## BaAuGe3 (I4mm, No. 107)
MS-B86bl results
formation energy: -0.53 eV/atom

## CuGaSTe (I2_12_12_1, No. 24)
GGA-PBEsol results
formation energy: -0.37 eV/atom

## HgSiPH (P3m1, No. 156)
r²SCAN+rVV10 results
formation energy: -0.04 eV/atom

## Hf2VSi2Ge (Cmmm, No. 65)
GGA-PBEsol results
formation energy: -0.41 eV/atom

## Rb2NaLiZn2Se4 (C222, No. 21)
PET-OMat-S (machine-learned potential) results
formation energy: -1.00 eV/atom

## HgGe2Sn2Te5 (Imm2, No. 44)
GGA-PBEsol results
formation energy: -0.15 eV/atom

## CuGePS (R3m, No. 160)
GGA-PBEsol results
formation energy: -0.26 eV/atom

## pyrite-type PtP2 (Pa-3)
MACE-MPA-0 (machine-learned potential) results
formation energy: -0.70 eV/atom

## Zn2Sn2S3Se (Cm, No. 8)
SevenNet-l3i5 (machine-learned potential) results
formation energy: -0.52 eV/atom

## La2I5Br (Amm2, No. 38)
SevenNet-l3i5+D3(BJ) (machine-learned potential) results
formation energy: -1.95 eV/atom

## Hg2Cu3S5 (R3m, No. 160)
r2SCAN meta-GGA results
formation energy: -0.20 eV/atom

## InGaAsP (I2_12_12_1, No. 24)
r²SCAN+D3(BJ) results
remark: doubtful: it includes the strain energy of another functional's geometry
formation energy: -0.41 eV/atom

## Ba6Sr2CaZn3 (Cmm2, No. 35)
HSE06 hybrid DFT results
formation energy: -0.05 eV/atom

## Mg3MoN4 (Pmn21)
HSE06 hybrid DFT results
formation energy: -0.84 eV/atom

## Cd4SSe3 (Pm)
r2SCAN meta-GGA results
formation energy: -0.78 eV/atom

## KNaLi2Be4Sb3P (Cm, No. 8)
mBEEF results
remark: doubtful: it includes the strain energy of another functional's geometry
formation energy: -0.33 eV/atom